1. cuprous oxide in Imma, No. 74: SevenNet-l3i5 (machine-learned potential) ΔEf -0.29 eV/atom; vs experiment: Cu2O (Pn-3m): formation enthalpy -170.7 kJ/mol (298 K)